When YNbO2(TeO3)2 (010) (space group Cmce) is calculated with r2SCAN, the ionization potential is 6.4 eV.